| Formula | Space group | System | lab value | Theory | Remark | Result |
|---|---|---|---|---|---|---|
| CsCaMnCl6 | C2 | - | - | PET-OMat-S (machine-learned potential) | - | average volume per atom 34.4 Å^3/atom |
| (110)-oriented Ti2CO surface | I41/amd, tetragonal | film 4.5 angstroms in thickness | - | DFT-r2SCAN | - | E_vac − EF 3.16 eV |
| Ag2AuCa4 | R-3m, rhombohedral | neutral interstitial C atom (C(i)), 28-atom cell, μi = μi(pure element) | - | DFT-r2SCAN | - | formation enthalpy 1.82 eV |
| Ga3InMg4Ba2 | P-4m2, tetragonal | Zn atom occupying a Mg lattice site (Zn(Mg)) (site 2 of 3), 1 out of 16 | - | DFT-r2SCAN | - | lattice parameter a 4.778 Å; unit-cell parameter c 11.67 Å; ⟨dNN⟩ (dopant site, 4-fold coordination) 2.673 Å; change in cell volume per atom -1.167 % |
| (100)-oriented AuPd surface | Pmma, orthorhombic | film 11.7 angstroms in thickness | - | r2SCAN+SOC | - | E_vac − EF 5.31 eV |
| (100)-oriented Cu2SrSiS4 surface | I-42m, tetragonal | film 12.3 angstroms in thickness | - | SG4 | - | electron affinity 3.18 eV |
| (100)-oriented MoHfGe surface | Pnma, orthorhombic | film 7.0 angstroms in thickness | - | vdW-DF2 | - | average DOS within approximately ±0.2 eV of the Fermi level 0.746 states/eV per atom |
| Mo2W3Ta3 | Amm2, orthorhombic | neutral Mo monovacancy (V(Mo)) (next to 2 Mo, 4 Ta and 2 W), 32 atoms/cell | - | DFT-PBEsol | - | average DOS within approximately ±0.4 eV of the Fermi level 0.663 states/eV per atom |
| SnNb5 | C2/m, monoclinic | Al atom occupying a Sn lattice site (Al(Sn)), 1 out of 4 | - | DFT-r2SCAN | - | average DOS within approximately ±0.4 eV of the Fermi level 0.822 states/eV per atom |
| Re8USc3 | P3m1, trigonal | - | - | DFT-r2SCAN | doubtful: the cell and its end members may not have kept one structure | ΔE_mix vs. P63/mmc URe2 and P63/mmc ScRe2 14.99 meV per atom |
| A15 Mo3Al | Pm-3n | Co substituting for Mo, 8.33% Co | - | DFT-HSE06 | - | average DOS within approximately ±0.4 eV of the Fermi level 0.431 states/eV per atom |
| Ti5Sn | Cmmm | (100) surface, 4.0 Å film | - | DFT-HSE06 | - | average DOS within approximately ±0.2 eV of the Fermi level 0.645 states/eV per atom |
| (001)-oriented CuRbTe3 surface | C2/c, monoclinic | film 7.7 angstroms in thickness | - | DFT-HSE06 | - | valence band maximum below the vacuum level 5.19 eV |
| PdLi2I6 | - | free-standing 2D crystal | - | HISS | - | valence band maximum below the vacuum level 7.00 eV |
| ZnPd14Sc | P4/mmm, tetragonal | neutral Pd monovacancy (V(Pd)) (site 5 of 5), 32 atoms/cell | - | DFT-PBEsol | - | average DOS within approximately ±0.4 eV of the Fermi level 1.088 states/eV per atom |
| V3O7 | Pmmn | - | - | HISS | doubtful | calculated widest DOS gap near the Fermi level EF 2.525 eV |
| wurtzite indium arsenide | P63mc, hexagonal | - | a = 4.274 Å (wurtzite) | DFT-r2SCAN | - | lattice parameter a 4.310 Å; unit-cell parameter c 7.083 Å |
| Mg2Pd3Sn | P-3m1 | (10-10) surface, 3.9 Å film | - | DFT-HSE06 | doubtful: it includes the strain energy of another functional's geometry | E_surf 1.16 J/m² |
| Ba2Sr6Ca | C2/m | - | - | DFT-HSE06 | doubtful: it includes the strain energy of another functional's geometry | E_f 0.01 eV atom⁻¹ |
| MgGeSn2O6 | R3, rhombohedral | Ga atom occupying a Sn lattice site (Ga(Sn)) (site 2 of 2), 1 out of 8 | - | DFT-HSE06 | doubtful | calculated widest DOS gap near the Fermi level EF 1.316 eV |
| Ga13AlIn2Sb16 | Amm2, orthorhombic | - | - | MS0 | - | calculated energy gap between occupied and unoccupied states 0.123 eV |
| Sn5SiGe6 | P1, triclinic | Pb atom occupying a Sn lattice site (Pb(Sn)) (next to 3 Ge and 1 Sn), 1 out of 10 | - | DFT-r2SCAN | - | lattice parameter a 4.275 Å; lattice constant b 7.432 Å; unit-cell parameter c 11.36 Å; ⟨dNN⟩ (dopant site, 4-fold coordination) 2.718 Å; change in cell volume per atom 0.809 % |
| Cu3SbSe4 | I-42m, tetragonal | Hg atom occupying a Cu lattice site (Hg(Cu)) (site 2 of 2), 1 out of 12 | - | MS-B86bl | - | average DOS within approximately ±0.4 eV of the Fermi level 0.345 states/eV per atom |
| delafossite copper indium oxide | - | Rh atom occupying an In lattice site (Rh(In)), 1 out of 7 | - | r2SCAN+rVV10 | - | ΔE_sub 2.18 eV |
| CuAg3 | P63/mmc, hexagonal | - | - | DFT-PBEsol | - | average DOS within approximately ±0.2 eV of the Fermi level 0.313 states/eV per atom |
| Cu2InAlO4 | Pmma | neutral In interstitial, 32-atom cell, from the pure elements | - | DFT-PBEsol | - | formation enthalpy 3.27 eV |
| RhMg4Ca | Pmma, orthorhombic | neutral Mg-on-Ca antisite defect (Mg(Ca)), 24 atoms/cell | - | DFT-PBEsol | - | average DOS within approximately ±0.4 eV of the Fermi level 0.511 states/eV per atom |
| Zn2HgCd2S5 | Cm, monoclinic | - | - | GLLB-SC | - | calculated bandgap energy 1.99 eV |
| (101)-oriented Mo2VB2 surface | P4/mbm, tetragonal | film 9.6 angstroms in thickness | - | DFT-PBEsol | - | E_vac − EF 4.02 eV |
| (100)-oriented Ga2Co5Mn surface | I4/mmm, tetragonal | film 10.0 angstroms in thickness | - | DFT-HSE06 | - | average DOS within approximately ±0.2 eV of the Fermi level 0.215 states/eV per atom; spin polarization near EF 23.10 %; largest atomic spin magnetic moment 4.084 μ_B |
| TiNi3Si8 | C2/m | As substituting for Si (site 2 of 4), 1 in 24 | - | DFT-PBEsol | - | ΔE_sub 0.82 eV |
| Al2CuMo5 | P-4m2, tetragonal | neutral Al-on-Mo antisite defect (Al(Mo)) (next to 4 Al, 2 Cu and 8 Mo), 32 atoms/cell | - | PBEsol+DMFT | - | max. long-lived d moment (PM state) 0.143 μ_B; largest instantaneous d-shell magnetic moment 1.808 μ_B |